Computed values

Ag2CuSiTe4 (No. 121), +3% [001] uniaxial strain, lateral dimensions fixed by LDA -> density of states within about 0.2 eV of the Fermi level 0.498 states/eV per atom
Sc6Ir3NiPd2 (No. 65) by r²SCAN -> density of states within about 0.4 eV of the Fermi level 0.505 states/eV per atom, highest zone-centre vibration of the computed cell 319.0 cm⁻¹, energy of mixing from Sc2IrPd and Sc2IrNi in the P4/mmm structure 6.736 meV/atom
MgCN2 (R-3m), +2% biaxial strain in the (11-20) plane, other dimensions held by r²SCAN -> calculated smallest direct gap 5.118 eV
HfTaNb2C2 (No. 156) by r²SCAN+rVV10 -> volume 14.5 Å³/atom
scandium vanadate (No. 63) by PBEsol -> mean electron effective mass 1.06 m_e
CePt5 (P6/mmm) by WC -> density of states within about 0.2 eV of the Fermi level 1.678 states/eV per atom, spin polarisation near the Fermi level 46.56 %, largest spin moment on one atom 0.416 μB
ordered Cd0.5Zn0.5S0.75Se0.25 (No. 35), +2.4% strain applied along the [010] axis by r²SCAN+D3(BJ) -> mean electronic relative permittivity 5.759, long-wavelength refractive index (mean over directions) 2.400
Rh3In4 (Cmmm) by r²SCAN -> phonon-limited resistivity at 300 K 15.0 μΩ cm
ordered Ga0.5Al0.5BN2 (No. 6) by PBEsol -> calculated smallest direct gap 3.991 eV
ZnCo3Al2 (No. 123) by AM05 -> formation energy -0.44 eV/atom
Pb3CdS2Se2 (No. 160), [11-20], [1-100] shear strain component = +3.6% by r²SCAN -> energy relative to the unstrained cell 1.991 meV/atom, shear stress 0.645 GPa
L12 FePt3 (No. 221), ε_biax = +0.8% in the (001) plane by PET-OMat-S (machine-learned potential) (remark: not the ground state; without LO-TO splitting) -> highest zone-center phonon frequency 179 cm-1